First-principles data

compound	symmetry	case	functional	result	measured
intermetallic Mo<sub>6</sub>RhAg	Pm-3	-	r2SCAN+D3(BJ)-ATM	mean density of states in a window of roughly ±0.2 eV centred on E<sub>F</sub> 1.117 states/eV per atom	-
Sr2In2O5	I-42m	-	DFT (PBEsol)	min. optical phonon freq. at Γ (imag. as negative) 125.4 1/cm; mean high-frequency relative permittivity 4.379; orientationally averaged refractive index in the long-wavelength limit 2.092; n<sub>e</sub> − n<sub>o</sub> 0.036	-
intermetallic Ca<sub>4</sub>GaSn	P4/mmm	-	LDA (VWN)	mean density of states in a window of roughly ±0.2 eV centred on E<sub>F</sub> 1.007 states/eV per atom	-
intermetallic Ag<sub>2</sub>ZnSn	Cmmm	-	BEEF-vdW	bulk elastic modulus 56 GPa	-
Li<sub>2</sub>MgHgF<sub>6</sub> (lithium magnesium mercury fluoride)	R3	under uniaxial strain of +3% in the [0001] direction, other dimensions fixed	M06-2X	theoretical E<sub>g</sub> (direct) 8.639 eV	-
Sn<sub>3</sub>Si<sub>4</sub>Ge<sub>7</sub>	R3m	-	DFT (PBEsol)	min. optical phonon freq. at Γ (imag. as negative) 31.05 1/cm; mean κ<sub>lat</sub> (T = 300 K) 18.34 W/mK; phonon thermal conductivity along the c-axis at 300 K 10.47 W/mK; Tr(κ<sub>L</sub>)/3 at 300 K with zero isotopic mass variance 20.62 W/mK	-
B<sub>2</sub>Al<sub>4</sub>AsSb<sub>5</sub>	P3m1	-	hybrid DFT (HSE06)	theoretical band-gap energy 0.4 eV	-
YSc<sub>2</sub>GaN<sub>4</sub> (yttrium scandium gallium nitride)	Cmmm	-	DFT (PBEsol)	transverse wave speed c<sub>T</sub> in a polycrystalline solid 4.551 km/s; Debye temperature from elastic wave velocities 666.2 K	-
1T-tin diselenide	P-3m1	+2.25% [11-20]/[0001] shear strain	optB88-vdW	theoretical band-gap energy 0.3 eV	unstrained SnSe2 (CdI2 type (C6), P-3m1): band gap 1.0 eV (indirect)
Sn<sub>2</sub>PbSiO<sub>8</sub>	Cmm2	-	hybrid DFT (HSE06)	theoretical E<sub>g</sub> (direct) 2.134 eV	-
intermetallic Lu<sub>2</sub>RuNi<sub>3</sub>	R-3m	-	DFT (PBEsol)	elastic stiffness c33 258.6 GPa; elastic stiffness c44 57.65 GPa; Poisson's ratio (Voigt–Reuss–Hill average) 0.328; longitudinal acoustic velocity (polycrystalline average) 4.520 km/s; transverse wave speed c<sub>T</sub> in a polycrystalline solid 2.285 km/s; Debye temperature from elastic wave velocities 311.1 K	-
AlB<sub>3</sub>As<sub>4</sub>	R3m	-	hybrid DFT (HSE06)	volume per atom 16 Å3/atom	-